Computed values

When W2Pd4CdAu (R-3m) (1 + 1 superlattice) is calculated with r2SCAN, the density of states within about 0.4 eV of the Fermi level is 0.702 states/eV per atom.
When Ti2Cd (I4/mmm) is calculated with mBEEF, the density of states within about 0.4 eV of the Fermi level is 0.715 states/eV per atom.
We ran HSE06 on Sc2IrCo (No. 225) and found that its density of states within about 0.4 eV of the Fermi level is 0.361 states/eV per atom, its spin polarisation near the Fermi level is -13.34 % and its largest spin moment on one atom is 1.597 μB.
We ran PBEsol on HfTiWAl2Ga (No. 10) (2 + 2 superlattice) and found that its density of states within about 0.4 eV of the Fermi level is 0.662 states/eV per atom, its shear modulus (Hill average) is 95.53 GPa, its Young's modulus (Hill average) is 236.5 GPa, its Poisson's ratio (Hill average) is 0.238, its longitudinal speed of sound in a polycrystal is 5.558 km/s and its transverse speed of sound in a polycrystal is 3.260 km/s.
When Ga2AlInO4 (No. 166) (2 + 2 superlattice) is calculated with PBEsol, the density of states within about 0.4 eV of the Fermi level is 0.077 states/eV per atom.
When Nb2V2Pt (No. 10) (1 + 1 superlattice) is calculated with MS2, the density of states within about 0.4 eV of the Fermi level is 1.123 states/eV per atom.
When Ti2TaNbC3 (No. 11) (2 + 2 superlattice) is calculated with PBEsol, the density of states within about 0.4 eV of the Fermi level is 0.376 states/eV per atom.
When V10PtRh (No. 51) (2 + 2 superlattice) is calculated with HSE06, the density of states within about 0.4 eV of the Fermi level is 0.529 states/eV per atom.
We ran AM05 on TaMoV2C2 (Pm) and found that its density of states within about 0.4 eV of the Fermi level is 0.552 states/eV per atom.
When BaCu3Si (No. 129) is calculated with LDA, the density of states within about 0.4 eV of the Fermi level is 0.471 states/eV per atom.
We ran optB88-vdW on Ba2Ca2Mg3Cd (No. 35) (2 + 2 superlattice) and found that its density of states within about 0.4 eV of the Fermi level is 0.902 states/eV per atom.
When LaAg2AlPb (No. 107) (1 + 1 superlattice) is calculated with SCAN, the density of states within about 0.4 eV of the Fermi level is 0.375 states/eV per atom.
When Sc2SiSe (No. 63) is calculated with BEEF-vdW, the density of states within about 0.4 eV of the Fermi level is 0.511 states/eV per atom.
We ran MGGAC on LaVN2 (No. 123) and found that its density of states within about 0.4 eV of the Fermi level is 0.324 states/eV per atom.
We ran PBEsol on Zn3Co (No. 139) and found that its density of states within about 0.4 eV of the Fermi level is 0.648 states/eV per atom.
We ran PBEsol on IrSi2 (No. 12) and found that its density of states within about 0.4 eV of the Fermi level is 0.279 states/eV per atom.
When CaLaCu2Si2Ge2 (Amm2) (1 + 1 superlattice) is calculated with LDA, the density of states within about 0.4 eV of the Fermi level is 0.333 states/eV per atom.
We ran r2SCAN on CaCoAuSiGe (No. 44) (3 + 3 superlattice) and found that its density of states within about 0.4 eV of the Fermi level is 0.413 states/eV per atom, its spin polarisation near the Fermi level is -10.15 % and its largest spin moment on one atom is 1.587 μB.
When Y2ZnMg (No. 123) is calculated with WC, the density of states within about 0.4 eV of the Fermi level is 0.966 states/eV per atom.
When Zn4Ga2MgAl (No. 12) (1 + 1 superlattice) is calculated with optB88-vdW, the density of states within about 0.4 eV of the Fermi level is 0.305 states/eV per atom.
When Sc4Mn2Fe2Si3Ge (Pm) (2 + 2 superlattice) is calculated with HSEsol, the density of states within about 0.4 eV of the Fermi level is 0.335 states/eV per atom, the spin polarisation near the Fermi level is -38.01 % and the largest spin moment on one atom is 3.916 μB.
We ran MGGAC on Mn2FeGe3 (No. 65) and found that its density of states within about 0.4 eV of the Fermi level is 0.404 states/eV per atom, its spin polarisation near the Fermi level is -2.34 % and its largest spin moment on one atom is 2.530 μB.
When TaWCo8Cu2 (P-4m2) (1 + 1 superlattice) is calculated with v2-sregTM, the density of states within about 0.4 eV of the Fermi level is 1.393 states/eV per atom.
We ran PBEsol on MgCdTeSe (No. 8) (2 + 2 superlattice) and found that its density of states within about 0.4 eV of the Fermi level is 0.136 states/eV per atom.